First-principles data

β-Si3N4, P(Si) center, charge -1, Cs symmetry, local vibrational mode: the only one found about its light atoms, mostly of atoms other than the defect's P, in a phonon gap by r2SCAN (remark: its lab check passed, but had no case like this; further local modes may be missing; may lie within the host's longitudinal optical band) => harmonic wavenumber 771 cm^-1
hydroxylated (-111) surface of monoclinic HfO2 with 2.3 terminal OH/nm² and 2.3 bridging OH/nm², band of the bend of OH bonded to two Hf (the 2nd highest in wavenumber of 4 such; one mode per cell) at the reacting site after the step O-H* + Hf(OMe)4 → O-Hf(OMe)3* + MeOH, 1.3 nm² cell by rev-vdW-DF2 (remark: such values missed their lab check in r2SCAN+rVV10; the product may have lower forms) => harmonic wavenumber 954 cm^-1
(101) surface of α-cristobalite SiO2 with 4.9 NH2 groups per nm², band of the antisymmetric N-H stretch of weakly hydrogen-bonded NH2 bonded to Si (one mode per cell) at the reacting site before the step N-H* + SiMe3(NMe2) → N-SiMe3* + HNMe2, 1.6 nm² cell by r2SCAN+rVV10 (remark: such values missed their lab check in r2SCAN+rVV10; one of several forms of this termination) => harmonic wavenumber 3609 cm^-1, harmonic frequency with H replaced by D 2655 cm^-1
alpha-Al2O3, C(O)–Hf(Al), charge -1, C1 symmetry, local vibrational mode: the 2nd highest of 2 by r2SCAN (remark: its lab check passed, but had no case like this) => harmonic wavenumber 933 cm^-1, ω_harm (¹²C → ¹³C at the defect's C) 910 cm^-1
Si(100)-(2×1) with coadsorbed OH and H (one pair per dimer, all OH along one edge of the dimer row), band of the rock of CH3 bonded to Si (the highest in wavenumber of 3 such; 3 modes per cell) at the reacting site after the step O-H* + SiMe3(NMe2) → O-SiMe3* + HNMe2, 1.2 nm² cell by r2SCAN+rVV10 (remark: the product may have lower forms) => ω_harm (intensity-weighted mean) 858 cm^-1, harmonic frequency with H replaced by D 743 cm^-1
wurtzite ZnO in P63mc, interstitial N, charge 0, Cs symmetry, local vibrational mode: the highest of 3, mainly a stretch of O-N by HSE06 at r2SCAN's lattice (remark: its lab check passed, but had no case like this) => harmonic wavenumber 1196 cm^-1
gaseous Re(OH)⁺, sextet, cation of: hydroxorhenium by ωB97X-D3(BJ) => harmonic vibrational wavenumber (mode 1 of 3, in increasing order) 693 cm^-1, harmonic vibrational wavenumber (mode 2 of 3, in increasing order) 794 cm^-1, harmonic vibrational wavenumber (mode 3 of 3, in increasing order) 3788 cm^-1
H-passivated Ge(100)-2×1 surface made up of H–Ge–Ge–H dimers, band of the rock of CH3 bonded to N (mixed with the N-C stretch of CH2 bonded to C and N; the higher in wavenumber of 2 such; 3 modes per cell) at the reacting site after the step Ge-H* + Hf(NEtMe)4 → Ge-Hf(NEtMe)3* + HNEtMe, 1.3 nm² cell by r2SCAN+rVV10 (remark: the product may have lower forms) => ω_harm (intensity-weighted mean) 1259 cm^-1
4H-SiC in P63mc, interstitial N next to interstitial O, 4H polytype, charge +1, Cs symmetry, local vibrational mode: the 2nd highest of 5 found about its light atoms by r2SCAN => harmonic wavenumber 1109 cm^-1, ν̃_harm (¹⁴N → ¹⁵N at the defect's N) 1102 cm^-1, harmonic LVM frequency with the defect's ¹⁶O replaced by ¹⁸O 1096 cm^-1, ω_harm (one ¹²C → ¹³C, 1.45 Å from defect O) 1091 cm^-1
gaseous WHCl⁺, quartet, cation of: chlorohydridotungsten by ωB97X-D3(BJ) => harmonic vibrational wavenumber (mode 1 of 3, in increasing order) 445 cm^-1, harmonic vibrational wavenumber (mode 2 of 3, in increasing order) 496 cm^-1, harmonic vibrational wavenumber (mode 3 of 3, in increasing order) 2105 cm^-1
fluorinated monoclinic ZrO2(-111), with 18.0 F per nm², band of the Zr-F stretch of F bonded to Zr (6 modes per cell), 1.3 nm² cell by r2SCAN+rVV10 (remark: such values missed their lab check in r2SCAN+rVV10) => ω_harm (intensity-weighted mean) 654 cm^-1
clean Ru(0001) surface, band of the up-and-down vibration of H bonded to three Ru (one mode per cell) at the reacting site before the step Cl* + H* → HCl (earlier: HCl dissociates at a bond to H), 1.0 nm² cell by r2SCAN+rVV10 (remark: such values missed their lab check in r2SCAN+rVV10) => harmonic wavenumber 1124 cm^-1, harmonic frequency with H replaced by D 795 cm^-1